{"compound": "ruthenium on Sc sites in the Al3Sc(111) / Ta-terminated WC-type TaN(0001) coincidence interface", "system": "most stable site, one solute atom per 0.87 nm², matched at 1:4 surface cells, rotated by 0°, TaN strained by -1.6% and -1.6%", "method": "r2SCAN", "remark": "an idealized interface, with no sites tried inside the TaN", "distance between the ruthenium solute and its closest aluminum neighbor [Å]": 2.59, "distance between the ruthenium solute and its closest tantalum neighbor [Å]": 3.24, "Ru solute charge from Bader analysis [e]": -2.74, "Ru solute Voronoi volume [Å^3]": 16.1}